Compound	Symmetry	Case	Theory	Calculated band-gap energy [eV]
CsCd4Bi3	P4/mmm	-	hybrid DFT (HSE06)	0.00
Nb2Co2GaSb	P-4m2	-	hybrid DFT (HSE06)	0.71
CoMo3N4	P-3m1	spin polarization neglected	DFT (PBE)	0.00
LiPb2NbO5	P4mm	-	hybrid DFT (HSE06)	2.90